- bare (0001) β-Si3N4, surface N atom (bonded to 2 Si, and to Pt of the adsorbate; 0.3 Å below the adsorbate-free surface's top heavy atom) beside reacted Pt(MeCp)Me3 (split into C9H15Pt (on N and Si) and H (on N)), coverage 0.67 per nm²: r2SCAN on r2SCAN+rVV10 geometries (remark: the surface is metastable, as it has a lower form; other products may be lower) Q_Bader of N (ground state) -2.07 e, Bader charge of N with the core hole (hole charge included) -1.60 e